Meep, on r2SCAN+U with the gap of HSE06 gives tetragonal O6Rh2W [No. 136] a wire-grid polarizer extinction ratio at 365 nm of 30.3 dB and a transmission of the wire grid at 365 nm of 65 %. Meep, on r2SCAN predicts that hexagonal As3NiSr2Zn2 [No. 194] has a wire-grid polarizer extinction ratio at 365 nm of 25.9 dB and a transmission of the wire grid at 365 nm of 67 %. Meep, on r2SCAN predicts that NbMoN [P4/nmm] has a wire-grid polarizer extinction ratio at 365 nm of 46.6 dB and a transmission of the wire grid at 365 nm of 61 %. an index that was given by hand gives rhombohedral LaPb2SSe4SnTl [No. 160] (gap: HSE06, wavelength: 365, period: 100, width: 30, height: 150) (remark: a lower bound, with an index that was given by hand) a wire-grid polarizer extinction ratio at 365 nm of 67.6 dB. Meep, on r2SCAN gives cubic BaO3Sc [No. 221] a wire-grid polarizer extinction ratio at 365 nm of 0.0 dB and a transmission of the wire grid at 365 nm of 96 %. Meep, on r2SCAN with the gap of HSE06 predicts that monoclinic CoIr2MgSb3TaV [No. 9] has a wire-grid polarizer extinction ratio at 365 nm of 55.8 dB and a transmission of the wire grid at 365 nm of 56 %. Meep, on r2SCAN gives cubic AlNi2Zn [No. 225] a wire-grid polarizer extinction ratio at 365 nm of 17.8 dB and a transmission of the wire grid at 365 nm of 69 %. Meep, on r2SCAN predicts that orthorhombic ordered In0.5GaAl0.5BiSb [No. 25] has a wire-grid polarizer extinction ratio at 365 nm of 60.8 dB and a transmission of the wire grid at 365 nm of 58 %. Meep, on r2SCAN with the gap of HSE06 predicts that SrCaMgAl3Si3P [Pm] has a wire-grid polarizer extinction ratio at 365 nm of 55.9 dB and a transmission of the wire grid at 365 nm of 59 %. Meep, on r2SCAN+rVV10 with the gap of HSE06 predicts that rhombohedral ordered Sb2Te0.5Se2.5 [No. 160] has a wire-grid polarizer extinction ratio at 365 nm of 36.5 dB and a transmission of the wire grid at 365 nm of 71 %. Meep, on r2SCAN+rVV10 with the gap of HSE06 predicts that RhTe3 [P21/c] (gap: HSE06, wavelength: 365, period: 100, width: 30, height: 150) has a wire-grid polarizer extinction ratio at 365 nm of 38.8 dB and a transmission of the wire grid at 365 nm of 65 %. Meep, on r2SCAN gives PaB12 [Fm-3m] a wire-grid polarizer extinction ratio at 365 nm of 36.4 dB and a transmission of the wire grid at 365 nm of 65 %. Meep, on r2SCAN+D4 gives orthorhombic NbSiZn [No. 63] a wire-grid polarizer extinction ratio at 365 nm of 40.0 dB and a transmission of the wire grid at 365 nm of 63 %. Meep, on r2SCAN gives orthorhombic AsInSn3 [No. 44] a wire-grid polarizer extinction ratio at 365 nm of 45.9 dB and a transmission of the wire grid at 365 nm of 61 %. Meep, on r2SCAN+rVV10 with the gap of HSE06 predicts that monoclinic Ag3BrRu4STe8 [No. 4] has a wire-grid polarizer extinction ratio at 365 nm of 51.0 dB and a transmission of the wire grid at 365 nm of 59 %. an index that was given by hand predicts that tetragonal BiGa4Sb3 [No. 121] (gap: HSE06, wavelength: 365, period: 100, width: 30, height: 150) (remark: a lower bound, with an index that was given by hand) has a wire-grid polarizer extinction ratio at 365 nm of 67.6 dB. Meep, on PBEsol gives orthorhombic GePtTe [No. 29] (gap: HSE06, wavelength: 365, period: 100, width: 30, height: 150) a wire-grid polarizer extinction ratio at 365 nm of 36.9 dB and a transmission of the wire grid at 365 nm of 68 %. Meep, on r2SCAN+rVV10 predicts that monoclinic AgCuLi4Sb2 [No. 10] has a wire-grid polarizer extinction ratio at 365 nm of 31.4 dB and a transmission of the wire grid at 365 nm of 65 %. Meep, on r2SCAN gives tetragonal Al4Fe2Si2Sr [No. 123] a wire-grid polarizer extinction ratio at 365 nm of 29.3 dB and a transmission of the wire grid at 365 nm of 65 %. Meep, on r2SCAN gives tetragonal AgAuLi4Sb2 [No. 115] (gap: HSE06, wavelength: 365, period: 100, width: 30, height: 150) a wire-grid polarizer extinction ratio at 365 nm of 49.6 dB and a transmission of the wire grid at 365 nm of 60 %. Meep, on r2SCAN predicts that orthorhombic GaPtSi [No. 64] has a wire-grid polarizer extinction ratio at 365 nm of 33.8 dB and a transmission of the wire grid at 365 nm of 64 %. Meep, on r2SCAN with the gap of HSE06 gives tetragonal CoRhSc2Te2 [No. 115] a wire-grid polarizer extinction ratio at 365 nm of 35.2 dB and a transmission of the wire grid at 365 nm of 63 %. Meep, on r2SCAN with the gap of HSE06 gives orthorhombic Ge3MgPt3V2 [No. 44] (gap: HSE06, wavelength: 365, period: 100, width: 30, height: 150) a wire-grid polarizer extinction ratio at 365 nm of 45.9 dB and a transmission of the wire grid at 365 nm of 61 %. Meep, on r2SCAN gives monoclinic ordered Ta1.5Nb0.5MoCN2 [No. 6] a wire-grid polarizer extinction ratio at 365 nm of 31.2 dB and a transmission of the wire grid at 365 nm of 65 %.